Simulation summary

1. Ba2PtAu3Ga4 [P-4m2]: r²SCAN n(Ba 5p) per atom summed over filled states 6.0, centroid of the occupied Ba 5p PDOS (E_F = 0) -13.49 eV, n(Pt 5d) per atom summed over filled states 9.1, centroid of the occupied Pt 5d PDOS (E_F = 0) -3.12 eV, n(Au 5d) per atom summed over filled states 9.6, centroid of the occupied Au 5d PDOS (E_F = 0) -4.99 eV
2. Re₂La₅O₁₂ [C2/m]: r²SCAN n(O 2p) per atom summed over filled states 4.8, centroid of the occupied O 2p PDOS (E_VBM = 0) -4.01 eV
3. ReAcLi₂N₄ [Pmn2₁]: r²SCAN n(Ac 6d) per atom summed over filled states 1.3, centroid of the occupied Ac 6d PDOS (E_VBM = 0) -2.68 eV, n(Ac 5f) per atom summed over filled states 0.4, centroid of the occupied Ac 5f PDOS (E_VBM = 0) -2.04 eV, n(Re 5d) per atom summed over filled states 4.2, centroid of the occupied Re 5d PDOS (E_VBM = 0) -4.19 eV
4. TaRhO₄ [I4₁md]: r²SCAN n(Rh 4d) per atom summed over filled states 7.2, centroid of the occupied Rh 4d PDOS (E_VBM = 0) -2.75 eV, n(Ta 5d) per atom summed over filled states 2.3, centroid of the occupied Ta 5d PDOS (E_VBM = 0) -5.62 eV, n(O 2p) per atom summed over filled states 4.9, centroid of the occupied O 2p PDOS (E_VBM = 0) -4.65 eV
5. Ba4CaCu2Fe4F28 [C2]: r2SCAN+U n(F 2p) per atom summed over filled states 5.7, centroid of the occupied F 2p PDOS (E_VBM = 0) -2.71 eV
6. SnNbCo₂ [Fm3̄m]: r²SCAN n(Sn 5p) per atom summed over filled states 3.1, centroid of the occupied Sn 5p PDOS (E_F = 0) -4.81 eV
7. Pt₂PaAcGe₂ [P3̄m1]: r²SCAN n(Ac 6d) per atom summed over filled states 2.0, centroid of the occupied Ac 6d PDOS (E_F = 0) -3.06 eV, n(Ac 5f) per atom summed over filled states 0.4, centroid of the occupied Ac 5f PDOS (E_F = 0) -2.93 eV, n(Pa 6d) per atom summed over filled states 3.0, centroid of the occupied Pa 6d PDOS (E_F = 0) -3.62 eV
8. In₂Zr₉Hf [P4/mmm]: r²SCAN n(In 5p) per atom summed over filled states 2.5, centroid of the occupied In 5p PDOS (E_F = 0) -2.32 eV
9. Eu₂TeBr₂ [R3̄m]: r2SCAN+rVV10 n(Eu 5d) per atom summed over filled states 1.3, n(Eu 4f) per atom summed over filled states 7.0, centroid of the occupied Eu 4f PDOS (E_VBM = 0) -0.23 eV, n(Te 5s) per atom summed over filled states 1.6, centroid of the occupied Te 5s PDOS (E_VBM = 0) -11.68 eV, n(Te 5p) per atom summed over filled states 4.6
10. NdPt [Pnma]: r²SCAN n(Nd 5d) per atom summed over filled states 2.1, centroid of the occupied Nd 5d PDOS (E_F = 0) -2.67 eV, n(Pt 5d) per atom summed over filled states 9.0, centroid of the occupied Pt 5d PDOS (E_F = 0) -3.30 eV
11. Ga₅Cu₂Ti₄ [P2/m]: r²SCAN n(Ga 4p) per atom summed over filled states 2.4, centroid of the occupied Ga 4p PDOS (E_F = 0) -3.34 eV
12. HoAs (holmium arsenide) [Fm3̄m]: r²SCAN n(Ho 5d) per atom summed over filled states 2.0, n(As 4s) per atom summed over filled states 1.5, centroid of the occupied As 4s PDOS (E_F = 0) -10.42 eV, n(As 4p) per atom summed over filled states 3.9, centroid of the occupied As 4p PDOS (E_F = 0) -2.34 eV
13. BeAcH₅ [R3̄c]: r²SCAN n(Ac 6d) per atom summed over filled states 1.7, centroid of the occupied Ac 6d PDOS (E_VBM = 0) -3.04 eV, n(Ac 5f) per atom summed over filled states 0.5, centroid of the occupied Ac 5f PDOS (E_VBM = 0) -2.00 eV, n(H 1s) per atom summed over filled states 1.0, centroid of the occupied H 1s PDOS (E_VBM = 0) -2.90 eV
14. PdNiBa₂O₅ [Cmc2₁]: r2SCAN+U n(O 2p) per atom summed over filled states 5.1, centroid of the occupied O 2p PDOS (E_F = 0) -2.92 eV
15. Co(CH4N2S)2(SCN)2 [P-1]: r2SCAN+rVV10 n(Co 3d) per atom summed over filled states 7.3, centroid of the occupied Co 3d PDOS (E_VBM = 0) -2.18 eV, n(C 2p) per atom summed over filled states 2.0, centroid of the occupied C 2p PDOS (E_VBM = 0) -5.53 eV, n(N 2p) per atom summed over filled states 4.0, centroid of the occupied N 2p PDOS (E_VBM = 0) -5.84 eV
16. La3ScAs5 [P63/mcm]: r²SCAN n(As 4p) per atom summed over filled states 3.7, centroid of the occupied As 4p PDOS (E_F = 0) -2.02 eV
17. AlPdCsF₆ [Pnma]: r²SCAN n(Cs 5p) per atom summed over filled states 5.9, centroid of the occupied Cs 5p PDOS (E_VBM = 0) -6.61 eV, n(Pd 4d) per atom summed over filled states 8.3, centroid of the occupied Pd 4d PDOS (E_VBM = 0) -1.77 eV, n(Al 3p) per atom summed over filled states 0.5, centroid of the occupied Al 3p PDOS (E_VBM = 0) -5.89 eV
18. Pd6AgSb [P4/mmm]: r²SCAN n(Pd 4d) per atom summed over filled states 9.4, centroid of the occupied Pd 4d PDOS (E_F = 0) -2.49 eV, n(Ag 4d) per atom summed over filled states 9.8, centroid of the occupied Ag 4d PDOS (E_F = 0) -4.31 eV, n(Sb 5s) per atom summed over filled states 1.6, centroid of the occupied Sb 5s PDOS (E_F = 0) -9.88 eV
19. PuZn₂CsBr₈ [R3̄]: r2SCAN+U n(Cs 5p) per atom summed over filled states 6.0, centroid of the occupied Cs 5p PDOS (E_VBM = 0) -6.81 eV, n(Zn 3d) per atom summed over filled states 10, centroid of the occupied Zn 3d PDOS (E_VBM = 0) -5.79 eV, n(Pu 6d) per atom summed over filled states 1.8, n(Pu 5f) per atom summed over filled states 5.2
20. Ti₂Np₂O₅S₂ [I4/mmm]: r²SCAN n(Np 6d) per atom summed over filled states 1.4, centroid of the occupied Np 6d PDOS (E_VBM = 0) -4.53 eV, n(Np 5f) per atom summed over filled states 4.1, centroid of the occupied Np 5f PDOS (E_VBM = 0) -0.47 eV, n(Ti 3d) per atom summed over filled states 2.0, centroid of the occupied Ti 3d PDOS (E_VBM = 0) -5.86 eV
21. Y2Ni3GaSn4 [P-4m2]: r²SCAN n(Ga 4p) per atom summed over filled states 2.3, centroid of the occupied Ga 4p PDOS (E_F = 0) -4.22 eV, n(Sn 5s) per atom summed over filled states 1.3, centroid of the occupied Sn 5s PDOS (E_F = 0) -8.22 eV, n(Sn 5p) per atom summed over filled states 3.0, centroid of the occupied Sn 5p PDOS (E_F = 0) -3.54 eV
22. Ce₅CmN₆ [C2/m]: r²SCAN n(Ce 5d) per atom summed over filled states 1.6, centroid of the occupied Ce 5d PDOS (E_F = 0) -2.77 eV, n(Ce 4f) per atom summed over filled states 1.0, centroid of the occupied Ce 4f PDOS (E_F = 0) -0.97 eV, per-atom curium 6d orbital population (occupied states) 1.5, Cm 6d band centre vs. E_F (occupied states) -2.71 eV
23. Ga₁₆Pt₇Ti₆ [Fm3̄m]: r²SCAN n(Ti 3d) per atom summed over filled states 2.9, centroid of the occupied Ti 3d PDOS (E_F = 0) -1.84 eV, n(Pt 5d) per atom summed over filled states 8.9, centroid of the occupied Pt 5d PDOS (E_F = 0) -4.68 eV, n(Ga 4s) per atom summed over filled states 1.1, centroid of the occupied Ga 4s PDOS (E_F = 0) -7.68 eV
24. AlIrRhFe [F4̄3m]: r²SCAN n(Al 3p) per atom summed over filled states 2.4, centroid of the occupied Al 3p PDOS (E_F = 0) -4.77 eV